{"formula": "reaction Cu(P(CH3)3)(acac)* → Cu(P(CH3)3)* + acac* on Al-terminated θ-CuAl2(001) precovered with 1.6 acac per nm²", "case": "1.83 nm² cell, acac: acetylacetonate", "xc": "optB88-vdW//rev-vdW-DF2", "remark": "the same calculation in rev-vdW-DF2 missed its lab check on clean surfaces' barriers; the layer rearranges into a higher form than its reference, and a lower one may exist; any barrier to entering the layer is left out; only an estimate, as no saddle converged", "ETS − E(gas-phase reactant) [eV]": -3.86}
{"formula": "tetragonal Al3Ru2", "sg": "I4/mmm", "case": "diffusion of interstitial S", "xc": "RPBE on rescaled r2SCAN geometries", "remark": "not checked against measurements", "classical (001) in-plane migration barrier (no ZPE) [eV]": 2.14, "diffusion barrier in the (001) plane with r2SCAN zero-point correction [eV]": 2.12}
{"formula": "4H-SiC", "sg": "P63mc", "case": "B on Si's site next to Mg on Si's site, 4H polytype, charge -1, C1 symmetry, local vibrational mode: the highest of 3, mostly of atoms other than the defect's B, in a phonon gap", "xc": "PBEsol at r2SCAN's lattice", "remark": "its lab check passed, but had no case like this; the ground state's spin is unsure", "harmonic vibrational frequency [cm-1]": 711}
{"formula": "Si0.5Ge0.5(100)-2×1 with one Cl saturating the dangling bond of each dimer atom", "case": "etch step (*Si)2GeCl2 + HCl(g) → (*Si)GeCl3 + *SiH (HCl breaking the Ge-Si back bond; once the site has reacted with 1 HCl), at the Ge that starts bonded to Cl at 2.17, Cl at 2.19, Si at 2.41 and Si at 2.43 Å, whose 2.43 Å bond breaks, 1.22 nm² cell", "xc": "r2SCAN+rVV10", "remark": "includes the strain of a crowded layer; one random arrangement of the alloy", "equilibrium length of the product's new Ge-Cl bond [angstrom]": 2.15, "equilibrium length of the product's new Si-H bond [angstrom]": 1.48}